First-principles data

RbLiO in P4/nmm, (001) surface; r2SCAN+rVV10; ionisation potential from a semi-local functional: 1.30 eV; electron affinity (semilocal DFT): -1.19 eV
Mo2N3 in Cmcm, (021) surface; DFT-PBEsol; specific surface energy: 1.6 J m-2
Lu-Ni-Cu compound LuNi$_{3}$Cu$_{2}$ in R3m; DFT-r2SCAN; K$_{0}$: 158 GPa
MgCd2BeS4 in Pmn21; DFT-HSE06; calculated band gap: 3.3 eV
Ca3Zr5O13 in P-1, (104) surface; DFT-r2SCAN (remark: on (104), C next to Ca, H to O); E$_{FS}$(CH$_{4}$ dissociation, adjacent fragments, r²SCAN): 0.81 eV
Nd3Ac5O12 in P3m1, (11-20) surface; DFT-r2SCAN; specific surface energy: 1.2 J m-2
Ra-Ir-Al compound RaIrAl$_{4}$ in Pmma, (001) facet; DFT-r2SCAN; vacuum work function: 1.8 eV
iron cobalt boride (FeCo$_{2}$B$_{3}$) in Pnma, (100) facet; DFT-r2SCAN; vacuum work function: 3.9 eV
PbZr$_{16}$C$_{8}$Te$_{7}$ in P-6m2; DFT-r2SCAN; crystallographic density D$_{x}$: 7.54 g/cm³; energy relative to competing phases: 25 meV atom⁻¹; cohesion energy: 6.33 eV atom⁻¹; DOS(E$_{F}$): 0.24 per eV per atom
In$_{2}$C$_{3}$N$_{6}$ in P321; DFT-r2SCAN; ΔH$_{f}$: 0.0 eV atom⁻¹
CaNi3Al2 in P4/nmm; DFT-r2SCAN; crystallographic density D$_{x}$: 4.42 g/cm³; energy relative to competing phases: 120 meV atom⁻¹; cohesion energy: 4.24 eV atom⁻¹; DOS(E$_{F}$): 0.48 per eV per atom
Ta-Ni compound TaNi in P4/nmm, ion: Ni, by: vacancy, directions: 1; a learned potential (on structures that it relaxed and DFT didn't); ML-potential V_Ni hopping barrier E$_{mig}$ for the easiest percolating pathway: 0.89 eV
VK$_{2}$SbSe$_{2}$S$_{3}$ in P2$_{1}$/m; r2SCAN+rVV10; ΔH$_{f}$: -1.0 eV atom⁻¹
Fe-Ga compound FeGa in R-3m; DFT-r2SCAN; rigidity modulus: 53 GPa; elastic modulus (E): 139 GPa
iridium platinum copper silicide (Ir$_{3}$Pt$_{19}$Cu$_{2}$Si$_{12}$) in P-42m, (113) facet; DFT-r2SCAN; E$_{ad}$ (intact CH$_{4}$, r2SCAN): -0.17 eV
Fe5Si in P-3m1; DFT-r2SCAN; K$_{0}$: 175 GPa
ruthenium aluminum silicide (Ru$_{5}$Al$_{7}$Si) in I4mm; DFT-r2SCAN; ΔH$_{f}$: -0.7 eV atom⁻¹
Cs3Na9(BO3)4 in Cm; DFT-r2SCAN; crystallographic density D$_{x}$: 3.57 g/cm³; energy relative to competing phases: 13 meV atom⁻¹; cohesion energy: 4.64 eV atom⁻¹
indium zirconium telluride (InZrTe) in P4/nmm; r2SCAN+rVV10; mean surface energy of the equilibrium morphology: 0.89 J m-2; Wulff area ratio A$_{hkl}$/A$_{total}$ for the dominant form: 40 %; degree of flatness of the equilibrium particle shape: 1.55; crystal elongation from the Wulff construction: 1; degree of sphericity of the equilibrium crystal habit: 0.88; nanoparticle formation energy (size 5 nm): -0.539 eV atom⁻¹
LuHf2ZrN5 in Cm; DFT-r2SCAN; calculated band gap: 2.1 eV
ordered Ba<sub>0.5</sub>Sr<sub>0.5</sub>HfO<sub>3</sub>(110) in P4/mmm; DFT-r2SCAN; specific surface energy: 1.4 J m-2
Hf3ZrSi4O16 in P-4m2; DFT-r2SCAN; ΔH$_{f}$: -3.4 eV atom⁻¹
Y$_{4}$N$_{2}$Te$_{3}$ in P2$_{1}$/c; DFT-r2SCAN; cell volume per atom: 26 A^3/atom
CsCl-type BeNi; DFT-r2SCAN; ΔH$_{f}$: -0.5 eV atom⁻¹
Ba$_{3}$Ga$_{3}$Ge$_{2}$NbO$_{14}$ in P321; DFT-r2SCAN; ΔH$_{f}$: -2.6 eV atom⁻¹
Ca4AlSi3 in P-1; DFT-r2SCAN; net magnetization: 0.0 μB per atom
zirconium gallium carbide (Zr$_{6}$Ga$_{2}$C) in P2$_{1}$/c; DFT-r2SCAN; cell volume per atom: 20 A^3/atom
terbium zirconium nitride (Tb$_{5}$ZrN$_{6}$) in C2/m, (10-1) facet; DFT-r2SCAN; specific surface energy: 1.2 J m-2
sodium tantalum oxide (NaTaO$_{2}$) in P6$_{3}$/mmc; DFT-r2SCAN; K$_{0}$: 172 GPa
titanium tungsten oxide (Ti$_{22}$WO$_{48}$) in P2/m; r2SCAN+U; K$_{0}$: 215 GPa
strontium copper oxide (SrCu$_{2}$O$_{4}$) in P4/mnc; DFT-HSE06; calculated band gap: 3.0 eV
RaBON in R-3c; r2SCAN+D4; net magnetization: 0.0 μB per atom